Relaxed structures from a DFT study of Zn on Al's site at the Sb core of the 30° Shockley partial in AlSb (F-43m)

They can include metastable forms and reference structures, such as a clean host or a free molecule. Learned potentials proposed many of the starting structures, and made any amorphous part.

The defect in the dipole's cell (Al287Sb288Zn, charge +1), relaxed in r2SCAN:
576
Lattice="23.3494 -21.4254 1.0394 22.1577 21.4254 -0.9375 0 0 17.4789" pbc="T T T"
Sb 13.609 10.249 -0.404
Al 16.149 11.128 -0.267
Al 31.295 11.143 -0.328
Sb 18.722 6.68 -0.217
Sb 26.307 6.67 -0.181
Al 21.25 7.559 -0.181
Al 28.823 7.556 -0.237
Sb 21.225 10.237 -0.197
Sb 28.79 10.228 -0.243
Al 23.75 11.121 -0.191
Sb 16.18 13.813 -0.238
Sb 23.753 13.799 -0.152
Al 18.718 14.697 -0.164
Al 26.272 14.689 -0.184
Al 26.382 3.996 -0.118
Sb 18.791 17.377 -0.067
Sb 26.299 17.365 -0.098
Al 23.998 0.433 0.039
Al 21.329 18.283 -0.043
Sb 14.091 -0.486 0.102
Al 16.538 0.438 0.052
Al 14.149 -3.139 0.311
Al 29.272 -3.119 0.254
Sb 31.912 -7.56 0.421
Sb 34.463 -3.911 0.416
Al 11.687 -6.853 0.502
Al 34.443 -6.617 0.523
Sb 11.717 -4.228 0.508
Sb 9.137 -7.628 0.641
Al 6.646 -3.147 0.77
Al 37.021 -3.07 0.908
Sb 6.683 -0.457 0.943
Al 4.243 0.489 1.052
Sb 44.9 -0.46 1.168
Al 42.401 0.449 1.239
Sb 4.609 3.145 1.319
Sb 37.196 -0.41 1.38
Al 7.184 4.009 1.386
Sb 7.239 6.691 1.495
Al 37.579 4.08 1.618
Sb 37.623 6.741 1.664
Al 9.792 7.548 1.696
Sb 12.432 3.061 1.807
Sb 35.074 3.253 1.814
Al 32.587 7.621 1.809
Sb 32.568 10.28 1.833
Al 12.342 11.169 1.758
Al 14.956 3.993 1.938
Sb 14.904 6.676 1.86
Sb 30.094 6.679 1.94
Sb 17.425 10.244 1.93
Al 27.529 11.115 1.949
Sb 10.43 -0.667 1.991
Al 30.16 4.003 2.007
Sb 22.521 6.672 2.013
Al 17.438 7.563 1.954
Al 25.042 7.556 2.004
Sb 25.01 10.23 1.991
Al 19.957 11.127 1.986
Sb 19.975 13.808 2.025
Sb 27.521 13.787 1.983
Al 22.503 14.697 2.042
Sb 32.743 -0.456 2.119
Sb 20.068 3.114 2.063
Sb 27.652 3.107 2.071
Al 22.59 3.997 2.079
Sb 22.559 17.376 2.138
Al 25.084 18.283 2.112
Sb 25.302 -0.457 2.219
Al 12.831 0.428 2.231
Al 20.234 0.444 2.244
Al 27.814 0.435 2.181
Sb 17.731 -0.449 2.289
Sb 20.402 -18.296 2.397
Al 22.922 -17.387 2.355
Sb 22.996 -14.712 2.445
Sb 22.929 -4.012 2.375
Al 17.875 -3.121 2.407
Al 25.452 -3.129 2.381
Al 17.975 -13.802 2.51
Al 25.526 -13.822 2.452
Sb 17.98 -11.133 2.537
Sb 25.55 -11.144 2.484
Al 28.084 -10.26 2.53
Al 20.497 -10.246 2.487
Sb 20.473 -7.572 2.468
Sb 28.074 -7.581 2.501
Al 22.993 -6.687 2.451
Sb 15.377 -4.038 2.502
Sb 30.565 -4.012 2.48
Al 33.09 -3.08 2.534
Al 15.424 -6.706 2.556
Al 30.607 -6.69 2.582
Al 10.404 -3.273 2.618
Al 35.054 0.715 2.63
Sb 33.164 -11.179 2.688
Al 12.937 -10.285 2.679
Sb 12.922 -7.625 2.712
Sb 35.714 -7.557 2.739
Al 7.875 -6.753 2.84
Sb 7.889 -4.091 2.904
Al 38.261 -6.704 2.976
Al 8.167 0.453 3.002
Sb 38.324 -4.021 3.071
Al 40.884 -3.145 3.163
Sb 3.074 -0.459 3.243
Al 0.585 0.461 3.306
Sb 41.152 -0.474 3.404
Al 38.652 0.399 3.519
Sb 8.5 3.082 3.56
Sb 38.803 3.1 3.756
Al 11.084 3.904 3.927
Sb 11.072 6.612 3.91
Al 36.368 7.612 3.867
Al 33.871 4.178 4.009
Sb 33.83 6.816 4.001
Al 13.606 7.547 4.022
Sb 13.609 10.246 3.967
Al 31.309 11.142 4.038
Al 28.831 7.568 4.129
Sb 28.796 10.24 4.124
Al 16.146 11.132 4.104
Sb 16.17 13.82 4.136
Sb 16.248 3.11 4.169
Sb 31.427 3.104 4.18
Al 18.782 3.996 4.23
Al 26.384 3.998 4.249
Sb 18.718 6.674 4.154
Sb 26.317 6.673 4.186
Al 21.247 7.558 4.191
Sb 21.227 10.237 4.172
Al 23.752 11.125 4.179
Sb 23.765 13.805 4.216
Al 18.709 14.697 4.212
Al 26.288 14.698 4.184
Al 31.523 0.408 4.33
Sb 23.872 3.109 4.273
Sb 18.771 17.377 4.316
Sb 26.344 17.379 4.267
Al 21.307 18.281 4.333
Sb 21.538 -0.453 4.416
Sb 29.021 -0.461 4.411
Al 16.401 0.443 4.441
Al 24.041 0.438 4.396
Sb 24.165 -18.287 4.538
Al 26.705 -17.383 4.549
Al 19.145 -17.397 4.595
Sb 26.783 -14.707 4.642
Al 21.736 -13.82 4.636
Sb 24.261 -7.578 4.644
Sb 19.152 -4.018 4.586
Sb 26.732 -4.021 4.589
Al 21.662 -3.125 4.553
Al 29.258 -3.124 4.631
Sb 13.873 -0.471 4.557
Sb 19.217 -14.718 4.679
Al 29.326 -13.824 4.708
Sb 21.754 -11.142 4.67
Sb 29.361 -11.14 4.729
Al 16.723 -10.255 4.735
Al 24.279 -10.254 4.665
Sb 16.701 -7.588 4.724
Al 19.212 -6.69 4.656
Al 26.791 -6.697 4.672
Al 14.101 -3.138 4.674
Sb 14.216 -11.159 4.833
Al 31.902 -10.252 4.848
Sb 31.916 -7.557 4.79
Sb 34.483 -3.908 4.78
Al 11.629 -6.691 4.879
Al 34.45 -6.615 4.889
Sb 11.59 -3.997 4.893
Sb 9.131 -7.617 5.011
Al 6.714 -3.154 5.133
Sb 6.974 -0.471 5.245
Al 35.112 0.714 5.245
Al 37.063 -3.103 5.258
Al 4.449 0.457 5.378
Sb 44.818 -0.461 5.567
Al 42.321 0.452 5.648
Sb 37.429 -0.477 5.728
Sb 4.641 3.13 5.678
Al 7.202 4.002 5.741
Sb 7.25 6.686 5.852
Al 37.604 4.082 5.956
Sb 37.631 6.742 6.034
Sb 35.116 3.231 6.14
Al 9.799 7.545 6.06
Al 12.342 11.171 6.127
Sb 12.396 3.046 6.212
Sb 14.894 6.661 6.237
Al 32.581 7.63 6.212
Sb 32.567 10.287 6.217
Al 14.942 3.974 6.326
Al 30.149 4.009 6.345
Sb 30.088 6.684 6.309
Al 17.432 7.554 6.325
Sb 17.422 10.237 6.297
Al 27.529 11.112 6.32
Sb 20.078 3.115 6.432
Sb 27.645 3.108 6.441
Al 22.599 3.998 6.448
Sb 22.525 6.673 6.381
Al 25.046 7.555 6.371
Sb 25.01 10.23 6.36
Al 19.956 11.122 6.354
Sb 19.979 13.803 6.39
Sb 27.517 13.782 6.359
Al 22.507 14.697 6.407
Sb 32.958 -0.396 6.476
Sb 22.57 17.376 6.496
Al 25.095 18.288 6.466
Sb 17.761 -0.455 6.59
Sb 25.273 -0.461 6.611
Al 20.259 0.445 6.575
Al 27.773 0.435 6.583
Al 22.909 -17.385 6.73
Sb 20.385 -18.295 6.772
Sb 22.99 -14.71 6.817
Al 25.519 -13.813 6.825
Sb 20.472 -7.574 6.846
Al 22.992 -6.689 6.825
Sb 15.38 -4.038 6.842
Sb 22.928 -4.015 6.753
Sb 30.59 -3.989 6.844
Al 17.88 -3.127 6.759
Al 25.448 -3.131 6.756
Al 12.669 0.427 6.798
Al 17.982 -13.802 6.878
Sb 17.983 -11.133 6.914
Sb 25.55 -11.136 6.854
Al 28.086 -10.251 6.903
Al 20.499 -10.246 6.861
Sb 28.084 -7.57 6.87
Al 15.429 -6.71 6.908
Al 30.619 -6.672 6.949
Al 33.122 -3.046 6.89
Al 12.937 -10.289 7.016
Sb 12.926 -7.629 7.009
Sb 33.167 -11.182 7.055
Sb 35.71 -7.555 7.111
Al 7.871 -6.763 7.22
Al 10.379 -3.276 7.197
Sb 7.866 -4.103 7.312
Al 38.255 -6.701 7.358
Sb 38.305 -4.016 7.469
Al 40.862 -3.135 7.547
Sb 3.128 -0.452 7.534
Al 0.63 0.462 7.621
Al 8.006 0.486 7.56
Sb 10.374 -0.66 7.813
Sb 41.055 -0.457 7.828
Al 38.548 0.473 7.977
Sb 8.466 3.116 7.953
Sb 38.785 3.147 8.141
Al 36.364 7.619 8.234
Al 11.065 3.921 8.329
Sb 11.064 6.624 8.286
Sb 13.609 10.249 8.336
Al 33.869 4.058 8.353
Sb 33.855 6.728 8.36
Al 13.602 7.551 8.396
Al 31.295 11.143 8.411
Sb 16.272 3.112 8.542
Sb 31.392 3.133 8.538
Sb 18.725 6.684 8.524
Al 28.824 7.556 8.502
Sb 21.227 10.239 8.543
Sb 28.79 10.229 8.496
Al 16.15 11.128 8.472
Al 23.752 11.123 8.549
Sb 16.181 13.813 8.501
Al 31.606 0.47 8.619
Sb 23.869 3.107 8.647
Al 18.794 4.008 8.598
Al 26.384 3.998 8.622
Sb 26.309 6.671 8.559
Al 21.254 7.562 8.559
Sb 23.755 13.801 8.587
Al 18.718 14.696 8.576
Al 26.274 14.691 8.556
Sb 26.302 17.368 8.641
Sb 29.099 -0.45 8.747
Sb 18.792 17.377 8.673
Al 21.33 18.283 8.696
Sb 21.492 -0.451 8.796
Al 24.002 0.434 8.778
Al 16.572 0.453 8.785
Sb 24.177 -18.287 8.897
Al 26.717 -17.386 8.905
Al 21.647 -3.123 8.923
Sb 14.116 -0.485 8.869
Al 19.143 -17.391 8.974
Sb 26.788 -14.71 9.002
Al 21.736 -13.818 9.01
Sb 21.758 -11.141 9.041
Al 24.283 -10.251 9.038
Sb 24.269 -7.575 9.015
Al 19.198 -6.687 9.027
Al 26.797 -6.69 9.041
Sb 19.134 -4.012 8.958
Sb 26.743 -4.014 8.957
Al 14.146 -3.165 9.042
Al 29.272 -3.118 8.994
Sb 19.216 -14.714 9.054
Al 29.332 -13.834 9.072
Sb 29.362 -11.148 9.096
Al 16.711 -10.254 9.105
Sb 16.683 -7.582 9.096
Sb 14.193 -11.137 9.204
Al 31.901 -10.255 9.214
Sb 31.911 -7.559 9.159
Al 11.689 -6.861 9.244
Sb 34.462 -3.911 9.155
Al 34.443 -6.616 9.262
Sb 11.713 -4.232 9.254
Sb 9.138 -7.628 9.382
Al 6.65 -3.146 9.512
Al 37.021 -3.07 9.647
Sb 6.706 -0.454 9.678
Al 4.257 0.488 9.788
Sb 44.9 -0.46 9.908
Al 42.401 0.449 9.978
Sb 37.194 -0.41 10.119
Sb 4.613 3.146 10.058
Al 7.187 4.011 10.138
Sb 7.24 6.693 10.233
Al 37.579 4.081 10.358
Sb 37.623 6.742 10.404
Al 9.792 7.553 10.437
Al 32.587 7.622 10.548
Al 12.342 11.171 10.497
Sb 12.435 3.067 10.568
Sb 35.074 3.253 10.554
Sb 14.906 6.68 10.604
Sb 32.569 10.281 10.573
Sb 10.451 -0.663 10.74
Al 14.961 3.998 10.693
Al 30.16 4.004 10.747
Sb 30.094 6.679 10.679
Al 17.44 7.565 10.696
Al 25.044 7.557 10.744
Sb 17.426 10.246 10.67
Sb 25.012 10.232 10.731
Al 19.958 11.128 10.725
Al 27.53 11.117 10.689
Sb 27.523 13.789 10.723
Sb 20.072 3.116 10.807
Sb 27.653 3.108 10.81
Al 22.594 3.998 10.82
Sb 22.523 6.674 10.753
Sb 19.976 13.809 10.764
Al 22.504 14.698 10.782
Sb 32.742 -0.455 10.859
Al 27.814 0.435 10.922
Sb 22.562 17.377 10.877
Al 25.087 18.284 10.852
Sb 25.302 -0.457 10.96
Sb 17.734 -0.446 11.029
Al 12.851 0.439 11.011
Al 20.236 0.445 10.979
Sb 20.402 -18.296 11.136
Al 22.922 -17.387 11.095
Sb 22.93 -4.012 11.116
Al 17.875 -3.12 11.143
Al 25.452 -3.129 11.121
Sb 22.996 -14.712 11.185
Al 25.526 -13.822 11.193
Sb 25.55 -11.144 11.224
Al 20.497 -10.245 11.227
Sb 20.473 -7.572 11.209
Sb 28.074 -7.581 11.241
Al 22.994 -6.686 11.191
Sb 15.376 -4.031 11.242
Sb 30.565 -4.012 11.22
Al 17.975 -13.802 11.25
Sb 17.98 -11.132 11.279
Al 28.084 -10.26 11.271
Al 15.423 -6.703 11.291
Al 30.607 -6.689 11.321
Al 33.09 -3.079 11.273
Sb 33.164 -11.175 11.424
Al 12.937 -10.282 11.42
Al 10.409 -3.274 11.371
Al 35.053 0.716 11.37
Sb 12.921 -7.62 11.457
Sb 35.714 -7.555 11.477
Al 7.877 -6.751 11.581
Sb 7.891 -4.088 11.646
Al 38.262 -6.703 11.715
Sb 38.324 -4.021 11.81
Al 8.176 0.463 11.75
Al 40.884 -3.145 11.902
Sb 3.082 -0.459 11.979
Al 0.591 0.461 12.043
Sb 41.151 -0.474 12.143
Al 38.651 0.4 12.258
Sb 8.514 3.091 12.302
Sb 38.804 3.1 12.496
Sb 11.071 6.624 12.644
Al 36.368 7.614 12.607
Al 11.102 3.919 12.707
Al 33.871 4.179 12.748
Sb 33.83 6.817 12.74
Sb 13.61 10.251 12.706
Al 13.605 7.553 12.766
Al 16.147 11.135 12.844
Al 31.31 11.146 12.778
Sb 16.246 3.108 12.918
Sb 31.427 3.105 12.919
Sb 18.718 6.675 12.895
Sb 26.317 6.673 12.926
Al 21.247 7.559 12.93
Al 28.832 7.57 12.868
Sb 21.227 10.238 12.912
Sb 28.798 10.242 12.864
Al 23.753 11.126 12.919
Sb 16.171 13.822 12.875
Al 26.288 14.699 12.925
Sb 23.872 3.11 13.014
Al 18.776 3.996 12.972
Al 26.384 3.998 12.989
Sb 23.766 13.806 12.955
Al 18.71 14.698 12.951
Sb 26.345 17.38 13.007
Al 24.037 0.438 13.135
Al 31.522 0.409 13.07
Sb 18.772 17.379 13.055
Al 21.308 18.281 13.072
Sb 21.533 -0.451 13.156
Sb 29.021 -0.461 13.151
Al 16.377 0.433 13.173
Sb 24.167 -18.287 13.276
Al 19.146 -17.396 13.335
Al 26.707 -17.384 13.29
Sb 19.147 -4.014 13.327
Sb 26.731 -4.021 13.329
Al 21.658 -3.123 13.291
Sb 13.863 -0.445 13.328
Sb 19.218 -14.718 13.42
Sb 26.785 -14.707 13.381
Al 21.736 -13.819 13.376
Sb 21.754 -11.142 13.41
Al 24.28 -10.254 13.406
Sb 24.261 -7.577 13.385
Al 19.209 -6.686 13.395
Al 26.791 -6.697 13.412
Al 14.101 -3.099 13.406
Al 29.258 -3.124 13.371
Al 29.328 -13.825 13.45
Sb 29.362 -11.141 13.469
Al 16.722 -10.25 13.474
Sb 16.698 -7.581 13.463
Sb 31.917 -7.556 13.529
Sb 34.483 -3.908 13.52
Sb 14.216 -11.157 13.573
Al 31.902 -10.252 13.587
Al 11.628 -6.672 13.623
Al 34.45 -6.615 13.628
Sb 11.593 -3.978 13.65
Sb 9.134 -7.612 13.752
Al 6.716 -3.151 13.877
Al 37.063 -3.102 13.997
Sb 6.981 -0.47 13.989
Al 35.112 0.715 13.985
Al 4.456 0.457 14.117
Sb 44.82 -0.46 14.303
Al 42.322 0.452 14.385
Sb 4.642 3.13 14.416
Sb 37.429 -0.476 14.467
Al 7.206 3.996 14.486
Sb 7.253 6.682 14.592
Al 37.605 4.083 14.696
Sb 37.632 6.743 14.773
Al 9.801 7.548 14.8
Sb 12.386 3.014 14.937
Sb 35.116 3.232 14.879
Al 12.342 11.172 14.867
Sb 14.895 6.662 14.975
Sb 30.088 6.684 15.048
Al 32.581 7.631 14.951
Sb 17.423 10.24 15.036
Sb 32.567 10.289 14.956
Al 14.899 3.971 15.058
Al 30.149 4.009 15.084
Sb 22.523 6.672 15.12
Al 17.429 7.556 15.064
Al 25.045 7.554 15.11
Sb 25.009 10.228 15.099
Al 19.956 11.123 15.093
Al 27.528 11.111 15.06
Sb 19.979 13.804 15.129
Sb 27.515 13.781 15.099
Al 22.507 14.697 15.146
Sb 32.959 -0.396 15.215
Sb 20.074 3.114 15.172
Sb 27.644 3.108 15.18
Al 22.595 3.996 15.188
Sb 22.569 17.377 15.235
Al 25.094 18.288 15.206
Sb 17.747 -0.449 15.331
Al 20.246 0.442 15.315
Al 27.771 0.434 15.322
Sb 25.27 -0.461 15.35
Sb 20.386 -18.295 15.511
Al 22.91 -17.386 15.468
Sb 22.924 -4.014 15.492
Al 17.869 -3.12 15.498
Al 25.445 -3.131 15.495
Zn 12.664 0.438 15.541
Sb 22.991 -14.71 15.556
Al 17.981 -13.799 15.617
Al 25.52 -13.813 15.564
Sb 25.551 -11.136 15.594
Al 28.087 -10.252 15.643
Al 20.498 -10.244 15.6
Sb 20.47 -7.571 15.585
Sb 28.084 -7.57 15.61
Al 15.425 -6.696 15.646
Al 22.99 -6.688 15.564
Sb 15.368 -4.026 15.579
Sb 30.59 -3.989 15.584
Al 33.122 -3.045 15.63
Sb 17.982 -11.13 15.652
Sb 12.924 -7.624 15.748
Al 30.619 -6.673 15.688
Sb 33.167 -11.179 15.794
Al 12.936 -10.284 15.755
Sb 35.71 -7.554 15.851
Al 7.868 -6.761 15.959
Al 10.368 -3.233 15.953
Al 38.255 -6.7 16.097
Sb 7.867 -4.105 16.053
Sb 38.305 -4.015 16.208
Al 40.862 -3.135 16.286
Sb 3.126 -0.452 16.27
Al 8.019 0.46 16.317
Al 0.629 0.462 16.358
Sb 10.399 -0.628 16.554
Sb 41.057 -0.456 16.567
Al 38.549 0.473 16.716
Sb 8.464 3.102 16.693
Sb 38.785 3.147 16.88
Al 11.068 3.918 17.028
Sb 11.061 6.624 17.025
Al 36.364 7.619 16.973
Al 33.869 4.058 17.093
Sb 33.855 6.728 17.099
Al 13.598 7.55 17.13
Sb 16.258 3.103 17.267
Sb 31.392 3.133 17.277
Al 18.778 4.002 17.334
Al 31.606 0.47 17.358
Sb 23.867 3.106 17.386
Sb 21.486 -0.45 17.536
Sb 29.098 -0.451 17.485
Sb 24.176 -18.287 17.636
Al 26.716 -17.387 17.643
Al 19.144 -17.391 17.713
Sb 26.789 -14.71 17.741
Al 21.736 -13.818 17.749
Sb 19.129 -4.01 17.696
Sb 26.743 -4.013 17.695
Al 21.643 -3.123 17.663
Sb 19.216 -14.713 17.792
Al 29.334 -13.836 17.81
Sb 21.758 -11.141 17.78
Sb 29.363 -11.149 17.835
Al 24.283 -10.251 17.776
Al 16.71 -10.249 17.843
Sb 16.68 -7.578 17.833
Sb 24.268 -7.575 17.753
Al 19.195 -6.684 17.767
Al 26.797 -6.69 17.779
Sb 14.193 -11.137 17.941
Al 31.901 -10.257 17.955
